underdense amorphous InGaZnO4 of density 5.24 g/cm³, 12 O atoms (those within 4 Å of the defect) at an O vacancy (charge 0; the missing O was bonded to 1 In, 2 Ga and 1 Zn; nearest metals Zn at 1.7 Å, Ga at 1.8 Å, Ga at 1.9 Å, In at 2.5 Å and Zn at 3.7 Å) by r2SCAN meta-GGA (remark: not checked against measurements; a learned potential made the glass) -> mean initial-state chemical shift in O 1s binding energy with respect to the same sites in the defect-free host 0.05 eV